Simulation summary

Zr2Ta3Ir in P6_3/mmc, no. 194
functional: r2SCAN meta-GGA
electron occupation of the 4d subshell per zirconium atom: 3.0
Zr 4d-band center vs. E_F (occupied states): -1.63 eV
electron occupation of the 5d subshell per tantalum atom: 4.0
Ta 5d-band center vs. E_F (occupied states): -2.06 eV
electron occupation of the 5d subshell per iridium atom: 7.8
Ir 5d-band center vs. E_F (occupied states): -3.69 eV

Ho2Si2O7 in P-1
functional: r2SCAN meta-GGA
Pugh ratio (K/G): 2.46
speed of sound (longitudinal): 5.83 km s⁻¹
sound velocity v_T (shear mode): 2.99 km s⁻¹
average speed of sound: 3.35 km s⁻¹
Debye temperature: 439 K
κ_L,min: 1.3 W/m-K

La4Te3S4 in C2/m
functional: r2SCAN+rVV10
44 component of the elastic stiffness tensor in Voigt notation: 22.8 GPa
55 component of the elastic stiffness tensor in Voigt notation: 20.9 GPa
66 component of the elastic stiffness tensor in Voigt notation: 20.2 GPa
15 component of the elastic stiffness tensor in Voigt notation: 2.5 GPa
25 component of the elastic stiffness tensor in Voigt notation: -0.4 GPa
35 component of the elastic stiffness tensor in Voigt notation: 1.6 GPa

SrGaO(BO3) in Pbam, no. 55
functional: HSE06 hybrid DFT
calculated band-gap energy: 5.6 eV

BaGaSbO5 in C2/c, no. 15
functional: r2SCAN meta-GGA
Ga quadrupolar coupling constant C_Q (absolute value): 7.94 MHz
highest Ga NQR frequency: 4.33 MHz
EFG V_zz (Sb): 5.73 ×10²¹ V/m²
asymmetry parameter η of the Sb EFG tensor: 0.30
Sb quadrupolar coupling constant C_Q (absolute value): 75.2 MHz
highest Sb NQR frequency: 22.2 MHz

Hf2SbTe2 in P2_1/m, no. 11
functional: r2SCAN+rVV10
average atomic basin volume of hafnium from Bader analysis: 15.6 Å^3
average atomic basin volume of antimony from Bader analysis: 34.5 Å^3
average atomic basin volume of tellurium from Bader analysis: 37.0 Å^3

Ba2CaAg2S4 in C2/m
functional: HSE06 hybrid DFT
calculated band-gap energy: 2.4 eV

NiCu2Au in I4/mmm, no. 139
functional: r2SCAN meta-GGA
Cu–Au nearest-neighbor distance: 2.61 angstrom
Ni–Cu nearest-neighbor distance: 2.61 angstrom

Ag2Au2Zn in Cmc2_1, no. 36
functional: r2SCAN meta-GGA
Au–Zn nearest-neighbor distance: 2.60 angstrom
Ag–Zn nearest-neighbor distance: 2.68 angstrom
Ag–Au nearest-neighbor distance: 2.80 angstrom

MgAgIn2 in R-3m
functional: r2SCAN meta-GGA
width of the hyperbolic frequency range: 0.00 eV
⟨ε_2^inter⟩ (800–2500 nm): 64

Y2TiIr3Si4 in P-4m2, no. 115
functional: r2SCAN meta-GGA
EFG V_zz (Y): 3.16 ×10²¹ V/m²
asymmetry parameter η of the Y EFG tensor: 0.23
EFG V_zz (Ti): 1.98 ×10²¹ V/m²
asymmetry parameter η of the Ti EFG tensor: 0.00
Ti quadrupolar coupling constant C_Q (absolute value): 11.8 MHz
highest Ti NQR frequency: 2.53 MHz

C8H14N4OS in P-1, no. 2
functional: r2SCAN+rVV10
electron band mass: 13.00 m₀

KTaSiS5 in P-1, no. 2
functional: r2SCAN meta-GGA
B_0: 21 GPa

HgAs in R-3m, no. 166
functional: r2SCAN+rVV10
cohesive energy E_c: 1.87 eV per atom
crystallographic density D_x: 8.49 g/cm^3
ΔE_f with SOC: 0.067 eV per atom

Ba6Pd5O15 in C2, no. 5
functional: r2SCAN meta-GGA
calculated E_g (direct): 1.45 eV

Li2ScIO6 in R3, no. 146
functional: r2SCAN meta-GGA
r2SCAN band gap without spin-orbit coupling: 3.43 eV

Y2FeGa8 in P4/mmm, no. 123
functional: r2SCAN meta-GGA
B_0: 78 GPa

Ca3Ru2O7 in Cmc21
functional: r2SCAN meta-GGA
crystallographic density D_x: 4.97 g/cm^3

CaY2Bi2 in P4/mbm
functional: r2SCAN+rVV10
density of states at the Fermi level: 0.27 per eV per atom

Lu3SCl7 in P3m1, no. 156
functional: r2SCAN+rVV10
volume: 27 Å^3/atom

Sr4Bi2S in Cmce, no. 64
functional: r2SCAN+rVV10
pressure coefficient of the band gap dE_g/dP: 70.2 meV/GPa
calculated volume deformation potential of the band gap a_V: -2.34 eV
calculated a_V (lowest direct gap): -2.34 eV
bulk modulus under hydrostatic loading: 33.3 GPa

Ca2In2Ga in C2/m, no. 12
functional: r2SCAN meta-GGA
11 component of the elastic stiffness tensor in Voigt notation: 84.5 GPa
12 component of the elastic stiffness tensor in Voigt notation: 21.6 GPa
13 component of the elastic stiffness tensor in Voigt notation: 22.7 GPa
22 component of the elastic stiffness tensor in Voigt notation: 76.4 GPa
23 component of the elastic stiffness tensor in Voigt notation: 35.1 GPa
33 component of the elastic stiffness tensor in Voigt notation: 71.2 GPa

Ag3SbS4 in I-42m, no. 121
functional: r2SCAN + SOC
Δ_SO: 0.071 eV
energy separation of the spin-split valence bands: 0.00 meV
energy separation of the spin-split conduction bands: 0.00 meV

CoIr5 in Cmmm, no. 65
functional: r2SCAN meta-GGA
remark: metallic, and in good metals electrons carry most of the heat
Pugh ratio (K/G): 1.65
speed of sound (longitudinal): 5.45 km s⁻¹
sound velocity v_T (shear mode): 3.16 km s⁻¹
average speed of sound: 3.50 km s⁻¹
Debye temperature: 435 K
κ_L,min: 1.1 W/m-K